First-principles data

compound & space group & system & functional & remark & result \\
\hline
Zr9Cr4Si & P63/mmc & - & GGA-PBE & - & mean atomic volume 19 Å³/atom \\
CaCu5-type YCu5 & P6/mmm & - & RPBE & - & density of electronic states g(E) within roughly 0.2 eV on either side of the Fermi level 0.570 states/eV per atom \\
O$_3$PbTi & Pm$\bar{3}$m, No. 221 & in the PbHfO$_3$ lattice & revPBE & doubtful & m$_e$* 0.75 m_e \\
HfTa & C2/m, No. 12 & - & GGA-PBEsol & - & mean atomic volume 19 Å³/atom \\
S$_8$Se$_2$Sn$_4$Zr & P3m1, No. 156 & - & r2SCAN meta-GGA & doubtful: it includes the strain energy of another functional's geometry & E$_{form}$ -0.7 eV atom⁻¹ \\
NaNiTe2 & C2/c & - & WC & - & density of electronic states g(E) within roughly 0.2 eV on either side of the Fermi level 0.719 states/eV per atom; spin polarisation in the vicinity of the Fermi level -18.60 %; largest atomic spin magnetic moment 0.246 μ_B \\
PbSeTeZn & R3m, No. 160 & - & vdW-DF & - & mean atomic volume 32 Å³/atom \\
BGaTi$_2$ & P6$_3$/mmc, No. 194 & - & GGA-PBEsol & - & mass density 5.085 g cm⁻³; average nearest-neighbour interatomic distance 2.340 Å; a 3.128 Å; c-axis lattice parameter 13.59 Å; average nearest-neighbor distance at the 6-coordinate B site 2.175 Å \\